## KSrPO4 in Pnma, (001) face, terminated by Sr over 2 O
r2SCAN results
surface energy per unit area: 0.68 J/m^2